* monoclinic hafnia, Ag_Hf, charge 0, spin 1/2, about C1 symmetry, nucleus: O with 3 Hf at 2.07 to 2.15 Å, 2.68 Å from the atom with the most spin: hybrid DFT (HSE06) principal component of A(¹⁷O) with the smallest absolute value 0.01 MHz, intermediate-magnitude principal value of the ¹⁷O hyperfine tensor 0.30 MHz, principal component of A(¹⁷O) with the largest absolute value -12.8 MHz, core contribution to the ¹⁷O Fermi contact term 3.43 MHz
* α-aluminum oxide, (Vac_Al + C_Al) complex, charge +2, spin 2, about C1 symmetry, nucleus: O with 4 Al at 1.87 to 1.99 Å, 9.97 Å from the atom with the most spin: hybrid DFT (HSE06) (remark: the ground state is unsure) principal component of A(¹⁷O) with the smallest absolute value -0.80 MHz, intermediate-magnitude principal value of the ¹⁷O hyperfine tensor -0.82 MHz, principal component of A(¹⁷O) with the largest absolute value -18.4 MHz, core contribution to the ¹⁷O Fermi contact term 4.79 MHz
* monoclinic gallium(III) oxide, (Sn_Ga + Fe_Ga) complex, charge +1, spin 5/2, on the Ga site with 6 O at a mean 2.00 Å and the Ga site with 6 O at a mean 2.00 Å, about C1 symmetry, nucleus: O with 2 Ga at 1.89 to 2.13 Å, 1 Sn at 2.09 Å and 1 Fe at 2.10 Å, 2.1 Å from the atom with the most spin: hybrid DFT (HSE06) principal component of A(¹⁷O) with the smallest absolute value -6.37 MHz, intermediate-magnitude principal value of the ¹⁷O hyperfine tensor -6.46 MHz, principal component of A(¹⁷O) with the largest absolute value -14.3 MHz, core contribution to the ¹⁷O Fermi contact term 1.81 MHz
* MgO (magnesium oxide), Tc_Mg, charge +1, spin 1, about D4h symmetry, nucleus: O with 1 Tc at 2.12 Å and 5 Mg at 2.12 Å, 2.12 Å from the atom with the most spin, mean of 4 alike: hybrid DFT (HSE06) principal component of A(¹⁷O) with the smallest absolute value 2.46 MHz, intermediate-magnitude principal value of the ¹⁷O hyperfine tensor 3.44 MHz, principal component of A(¹⁷O) with the largest absolute value -6.52 MHz, core contribution to the ¹⁷O Fermi contact term 1.29 MHz